First-principles data

formula & symmetry & theory & remark & net magnetic moment μ [μ_B/atom] \\
\hline
Sn3In4O12 & P-1 & r2SCAN+rVV10 & - & 0.00 \\
Gd3NCl6 & P-1 & r2SCAN+rVV10 & the magnetic order is undecided & 0.00 \\
Pm4Si3 & I-43d & r2SCAN & 4f moments left out & 0.00 \\
Ge3As2P & C2/m & r2SCAN+rVV10 & - & 0.00 \\